[r2SCAN+rVV10] AlGaS₃ in Cc, (010) surface, 12.8-Å-thick slab: electron affinity = 4.17 eV
[GGA-PBEsol] TaAlO₄ in P2/c, (001) surface, 7.3-Å-thick slab: electron affinity = 3.70 eV
[PBE+D3(BJ)] InBP₂ in P3m1, (11-20) surface, 3.7-Å-thick slab: electron affinity = 4.35 eV
[GGA-PBE] Zn₄CdMgO₆ in Cm, (010) surface, 5.0-Å-thick slab: electron affinity = 4.56 eV
[DFT-LDA] rhombohedral CrCl₃ in R-3, nanosheet, 2-layer: electron affinity = 5.00 eV
[HSE06@PBE] ZrHf₂S₄Te₂, neutral Zr-on-Hf antisite in a sheet, 36 atoms per supercell: electron affinity = 4.65 eV
[GGA-PBEsol] baddeleyite-type HfO₂, (010) surface, 10.3-Å-thick slab: electron affinity = 1.86 eV; vs expt.: HfO2 (phase not stated): electron affinity = 2.7 eV
[GGA-PBE] ordered Ge₀.₂₅Si₀.₇₅O₂ in Cmmm, (010) surface, 9.1-Å-thick slab: electron affinity = 5.40 eV
[r²SCAN] AlGa5As6 in Cm, (010) surface, 6.1 Å film: electron affinity = 4.77 eV
[GGA-PBEsol] vacancy-ordered double perovskite PtCs₂I₆, (111) surface, 19.5-Å-thick slab: electron affinity = 4.86 eV
[PBE+D3] wurtzite AlN, (10-10) surface, 8.1-Å-thick slab: electron affinity = 3.07 eV; vs expt.: AlN (P63mc): electron affinity = 1.9 eV
[GGA-PBE] Ga3PAsSb in P3m1, (11-20) surface, 8.1 Å film: electron affinity = 3.83 eV